Simulation summary

Formula	Space group	Case	Theory	Length of the most stretched Mo–Si bond at 12.5% tensile strain [angstrom]	Length of the most stretched Mo–Si bond at 15% tensile strain [angstrom]	Length of the most stretched Mo–Si bond at 17.5% tensile strain [angstrom]	Length of the most stretched Mo–Si bond at 20% tensile strain [angstrom]	Length of the most stretched Mo–Si bond at 22.5% tensile strain [angstrom]	Length of the most stretched Mo–Si bond at 25% tensile strain [angstrom]
trimolybdenum silicide (Mo₃Si)	#223	Cr₃Si-type, uniaxial tension along [111], other stress components relaxed	r2SCAN	2.914	2.953	2.991	3.028	3.065	3.100